DFT results

product complex of the vapor-phase ligand redistribution WH(O)2Cl + SiH4 → WH2(O)2 + SiH3Cl, singlet state / ωB97X-D3(BJ) / entropy with respect to the infinitely separated reactants (298 K, 1 bar) -128.6 J/(mol K) / total Hirshfeld charge of the reactant 1 fragment -0.12 e
reactant complex of the gas-phase abstraction Rh(C2H4)2(acac) + Cl → Rh(CH3C(O)CHC(CH2)O)(C2H4)2 + HCl, doublet; acac: acetylacetonate / ωB97X-D3(BJ) / entropy with respect to the infinitely separated reactants (298 K, 1 bar) -119.2 J/(mol K) / Rh–Cl bond length (additional bond between the reactants) 2.45 Å / MBO of the extra Rh–Cl bond between the two reactants 0.86 / total Hirshfeld charge of the reactant 1 fragment 0.39 e / total spin population on the atoms of the first reactant 0.80
reactant adduct in the vapor-phase ligand-exchange step Ta(CH3)3Cl2 + SiCl(CH3)3 → Ta(CH3)2Cl3 + Si(CH3)4, singlet state / ωB97X-D3(BJ) / entropy with respect to the infinitely separated reactants (298 K, 1 bar) -161.3 J/(mol K) / total Hirshfeld charge of the reactant 1 fragment -0.07 e
the reactant complex of the gas-phase protolysis Al(CH3)2Cl + CH3C(O)OH → Al(CH3C(O)O)(CH3)2 + HCl, singlet / ωB97X-D3(BJ) / entropy with respect to the infinitely separated reactants (298 K, 1 bar) -175.9 J/(mol K) / total Hirshfeld charge of the reactant 1 fragment -0.22 e
product complex of the gas-phase reaction Mo(N(CH3)2)4 + Si(OH)(NH2)3 → Mo(OSi(NH2)3)(N(CH3)2)3 + HN(CH3)2, singlet; second reactant: a molecular model of a silanol on nitride; surface modeled: silicon nitride / ωB97X-D3(BJ) (remark: spin-contaminated) / entropy with respect to the infinitely separated reactants (298 K, 1 bar) -221.0 J/(mol K) / Mo–N bond length (additional bond between the reactants) 2.37 Å / MBO of the extra Mo–N bond between the two reactants 0.35 / total Hirshfeld charge of the reactant 1 fragment 0.15 e / magnitude of the net spin population on the first reactant's atoms 0.02
reactant-complex minimum on the gas-phase potential energy surface for the oxidative addition Rh(CH2CHCH2)(CO) + HBr → RhH(CH2CHCH2)Br(CO), singlet state / ωB97X-D3(BJ) / entropy with respect to the infinitely separated reactants (298 K, 1 bar) -133.2 J/(mol K) / total Hirshfeld charge of the reactant 1 fragment -0.17 e
reactant complex of the gas-phase ligand exchange Ru(acac)2(CO)2 + Al(CH3)2Cl → Ru(acac)Cl(CO)2 + Al(acac)(CH3)2, singlet; acac: acetylacetonate / ωB97X-D3(BJ) / entropy with respect to the infinitely separated reactants (298 K, 1 bar) -210.1 J/(mol K) / total Hirshfeld charge of the reactant 1 fragment 0.35 e
reactant complex of the gas-phase abstraction Rh(EtCp)(CO)2 + O → Rh(cyclo[C(CH2CH2)CHCHCHCH])(CO)2 + OH, triplet spin state / ωB97X-D3(BJ) / entropy with respect to the infinitely separated reactants (298 K, 1 bar) -117.9 J/(mol K) / Rh–O bond length (additional bond between the reactants) 2.28 Å / MBO of the extra Rh–O bond between the two reactants 0.61 / total Hirshfeld charge of the reactant 1 fragment 0.32 e / total spin population on the atoms of the first reactant 0.64
product complex in the ReCl4 + SiCl4 abstraction channel of the gas-phase ReCl5 + SiCl3 reaction, spin multiplicity 4 / ωB97X-D3(BJ) (ωB97X-V for some structures) / entropy with respect to the infinitely separated reactants (298 K, 1 bar) -165.7 J/(mol K)
reactant adduct in the vapor-phase ligand-exchange step Sn(CH3)4 + AlCl3 → Sn(CH3)3Cl + Al(CH3)Cl2, singlet state / ωB97X-D3(BJ) / entropy with respect to the infinitely separated reactants (298 K, 1 bar) -151.1 J/(mol K) / total Hirshfeld charge of the reactant 1 fragment 0.30 e
reactant complex of the gas-phase abstraction Ir(acac)(cod) + CH3 → Ir(cyclo[CH2CH2CHCHCH2CHCHCH])(acac) + CH4, doublet; acac: acetylacetonate, cod: 1,5-cyclooctadiene / ωB97X-D3(BJ) / entropy with respect to the infinitely separated reactants (298 K, 1 bar) -148.3 J/(mol K) / Ir–C bond length (additional bond between the reactants) 2.15 Å / MBO of the extra Ir–C bond between the two reactants 0.91 / total Hirshfeld charge of the reactant 1 fragment 0.15 e / total spin population on the atoms of the first reactant 0.79
product complex of the gas-phase abstraction Cu(dmap)2 + OH → Cu(CH3N(CH2)CH2CH(CH3)O)(dmap) + H2O, singlet; dmap: 1-dimethylamino-2-propoxide / ωB97X-D3(BJ) / entropy with respect to the infinitely separated reactants (298 K, 1 bar) -129.7 J/(mol K) / total Hirshfeld charge of the reactant 1 fragment 0.25 e / magnitude of the net spin population on the first reactant's atoms 0.00
product complex of the gas-phase ligand exchange Ir(acac)(cod) + Al(CH3)2Cl → Ir(cod)Cl + Al(acac)(CH3)2, singlet; acac: acetylacetonate, cod: 1,5-cyclooctadiene / ωB97X-D3(BJ) / entropy with respect to the infinitely separated reactants (298 K, 1 bar) -203.3 J/(mol K) / Ir–Al bond length (additional bond between the reactants) 2.50 Å / MBO of the extra Ir–Al bond between the two reactants 0.47 / Ir–C bond length (additional bond between the reactants) 2.11 Å / MBO of the extra Ir–C bond between the two reactants 0.75 / total Hirshfeld charge of the reactant 1 fragment 0.09 e
product complex of the vapor-phase ligand redistribution WBr5 + Al(C2H5)3 → W(C2H5)Br4 + Al(C2H5)2Br, doublet state / ωB97X-D3(BJ) / entropy with respect to the infinitely separated reactants (298 K, 1 bar) -205.9 J/(mol K) / W–H bond length (additional bond between the reactants) 2.31 Å / MBO of the extra W–H bond between the two reactants 0.14 / Br–Al bond length (additional bond between the reactants) 2.46 Å / MBO of the extra Br–Al bond between the two reactants 0.59 / total Hirshfeld charge of the reactant 1 fragment 0.02 e
the product complex of the gas-phase ligand exchange MoOCl4 + Al(N(CH3)2)3 → MoO(N(CH3)2)Cl3 + Al(N(CH3)2)2Cl, singlet / ωB97X-D3(BJ) / entropy with respect to the infinitely separated reactants (298 K, 1 bar) -193.1 J/(mol K) / total Hirshfeld charge of the reactant 1 fragment 0.19 e
initial complex formed between WBr5 and SiF2 in the gas phase en route to the insertion product W(SiBrF2)Br4, doublet state / ωB97X-D3(BJ) / entropy with respect to the infinitely separated reactants (298 K, 1 bar) -168.4 J/(mol K) / W–F bond length (additional bond between the reactants) 2.22 Å / MBO of the extra W–F bond between the two reactants 0.28 / total Hirshfeld charge of the reactant 1 fragment 0.08 e / total spin population on the atoms of the first reactant 0.97
reactant complex of the gas-phase protolysis Pt(MeCp)(CH3)F2 + HF → Pt(MeCp)F3 + CH4, singlet state / ωB97X-D3(BJ) / entropy with respect to the infinitely separated reactants (298 K, 1 bar) -132.4 J/(mol K) / F–H bond length (additional bond between the reactants) 1.47 Å / MBO of the extra F–H bond between the two reactants 0.17 / total Hirshfeld charge of the reactant 1 fragment 0.16 e
product complex of the gas-phase ligand exchange Rh(hfac)(CO)2 + BH3 → RhH(CO)2 + BH2OC(CF3)(CHC(CF3)(O)), singlet; hfac: hexafluoroacetylacetonate / ωB97X-D3(BJ) / entropy with respect to the infinitely separated reactants (298 K, 1 bar) -153.6 J/(mol K) / total Hirshfeld charge of the reactant 1 fragment 0.17 e
reactant complex of the gas-phase protolysis Ta((CH3)3CN)(N(CH3)2)3 + CH3OH → Ta((CH3)3CN)(N(CH3)2)2(CH3O) + HN(CH3)2, singlet state / ωB97X-D3(BJ) / entropy with respect to the infinitely separated reactants (298 K, 1 bar) -149.4 J/(mol K) / total Hirshfeld charge of the reactant 1 fragment 0.06 e
reactant adduct in the vapor-phase ligand-exchange step MoF5 + SiH2I2 → MoF4I + SiH2FI, doublet state / ωB97X-D3(BJ) / entropy with respect to the infinitely separated reactants (298 K, 1 bar) -165.6 J/(mol K) / total Hirshfeld charge of the reactant 1 fragment -0.23 e / total spin population on the atoms of the first reactant 0.99
intermediate formed when B(CH2CH3)2(CH3) undergoes gas-phase ligand exchange with Zn(C2H5)2 to yield B(CH2CH3)3 and Zn(C2H5)(CH3), total spin 0, having both the existing and the new bonds / ωB97X-D3(BJ) / entropy with respect to the infinitely separated reactants (298 K, 1 bar) -212.6 J/(mol K) / B–Zn bond length (additional bond between the reactants) 2.13 Å / MBO of the extra B–Zn bond between the two reactants 0.16 / H–Zn bond length (additional bond between the reactants) 2.07 Å / MBO of the extra H–Zn bond between the two reactants 0.14 / C–Zn bond length (additional bond between the reactants) 2.34 Å
the reactant complex of the gas-phase ligand exchange AlHF2 + AlH3 → AlH2F + AlH2F, singlet / ωB97X-D3(BJ) / entropy with respect to the infinitely separated reactants (298 K, 1 bar) -146.7 J/(mol K) / Al-Al bond length for the extra bond linking the two reactants 2.55 Å / additional inter-reactant Al–Al bond order (Mayer) 0.39 / H–Al bond length (additional bond between the reactants) 1.75 Å / MBO of the extra H–Al bond between the two reactants 0.46 / total Hirshfeld charge of the reactant 1 fragment -0.06 e
the reactant complex of the gas-phase protolysis Ta(NH2)2Br3 + NH3 → Ta(NH2)3Br2 + HBr, singlet / ωB97X-D3(BJ) / entropy with respect to the infinitely separated reactants (298 K, 1 bar) -147.9 J/(mol K) / total Hirshfeld charge of the reactant 1 fragment -0.24 e
the reactant complex of the gas-phase oxidative addition NbHCp2 + SiH2Cl2 → NbH(SiH2Cl)Cp2Cl, triplet / ωB97X-D3(BJ) / entropy with respect to the infinitely separated reactants (298 K, 1 bar) -148.1 J/(mol K) / total Hirshfeld charge of the reactant 1 fragment 0.07 e / total spin population on the atoms of the first reactant 1.97
reactant complex of the gas-phase addition MoO2(acac)2 + CH3OH → MoO(CH3O)(acac)2(OH), singlet; acac: acetylacetonate / ωB97X-D3(BJ) / entropy with respect to the infinitely separated reactants (298 K, 1 bar) -148.4 J/(mol K) / total Hirshfeld charge of the reactant 1 fragment 0.06 e
the reactant complex of the gas-phase protolysis BBr2NH2 + NH3 → BBr(NH2)2 + HBr, singlet / ωB97X-D3(BJ) / entropy with respect to the infinitely separated reactants (298 K, 1 bar) -143.7 J/(mol K) / total Hirshfeld charge of the reactant 1 fragment -0.40 e
reactant adduct in the vapor-phase ligand-exchange step Ti(CH3)Cl3 + AlI3 → TiCl3I + Al(CH3)I2, singlet state / ωB97X-D3(BJ) / entropy with respect to the infinitely separated reactants (298 K, 1 bar) -170.7 J/(mol K) / Cl–Al bond length (additional bond between the reactants) 2.21 Å / MBO of the extra Cl–Al bond between the two reactants 0.78 / total Hirshfeld charge of the reactant 1 fragment 0.01 e
product complex of the gas-phase ligand exchange Pt(CH3)2(cod) + SiCl4 → Pt(CH3)(cod)Cl + SiCl3CH3, singlet; cod: 1,5-cyclooctadiene / ωB97X-D3(BJ) / entropy with respect to the infinitely separated reactants (298 K, 1 bar) -154.7 J/(mol K) / total Hirshfeld charge of the reactant 1 fragment 0.27 e
reactant complex of the gas-phase abstraction Ru(cymene)(chd) + CH3 → Ru(cyclo[C(C(CH3)2)CHCHC(CH3)CHCH])(chd) + CH4, doublet; chd: 1,3-cyclohexadiene, cymene: p-cymene / ωB97X-D3(BJ) / entropy with respect to the infinitely separated reactants (298 K, 1 bar) -102.7 J/(mol K) / total Hirshfeld charge of the reactant 1 fragment -0.01 e / total spin population on the atoms of the first reactant 0.03
product complex of the vapor-phase ligand redistribution W(CH3)3F3 + Al(CH3)3 → W(CH3)4F2 + Al(CH3)2F, singlet state / ωB97X-D3(BJ) / entropy with respect to the infinitely separated reactants (298 K, 1 bar) -204.3 J/(mol K) / F–Al bond length (additional bond between the reactants) 1.81 Å / MBO of the extra F–Al bond between the two reactants 0.62 / total Hirshfeld charge of the reactant 1 fragment -0.01 e
the product complex of the gas-phase silylation RuF5 + Si2Cl6 → Ru(SiCl3)F4 + SiCl3F, quartet / ωB97X-D3(BJ) / entropy with respect to the infinitely separated reactants (298 K, 1 bar) -148.7 J/(mol K) / total Hirshfeld charge of the reactant 1 fragment -0.39 e / total spin population on the atoms of the first reactant 3.05
reactant complex of the gas-phase abstraction MoH2(EtCp)2 + O → MoH(EtCp)2 + OH, triplet spin state / ωB97X-D3(BJ) / entropy with respect to the infinitely separated reactants (298 K, 1 bar) -111.0 J/(mol K) / Mo–O bond length (additional bond between the reactants) 1.89 Å / MBO of the extra Mo–O bond between the two reactants 1.20 / total Hirshfeld charge of the reactant 1 fragment 0.34 e / total spin population on the atoms of the first reactant 1.13